Compound; Symmetry; Theory; Average distance between each Al atom and its closest neighbour [Å]
Al3NP2; Pm, no. 6; DFT-r2SCAN; 2.010